Cu3Pt2Co3 (space group P4mm), -3% biaxial strain in the (001) plane, other dimensions held
functional: SevenNet-l3i5 (machine-learned potential)
energy relative to the unstrained cell: 36.24 meV/atom
mean in-plane stress, positive in tension: -16.52 GPa

GeZn3O4 (space group P4/mmm), on the lattice of CdZn3O4
functional: DFT-PBE
density of states within about 0.2 eV of the Fermi level: 0.063 states/eV per atom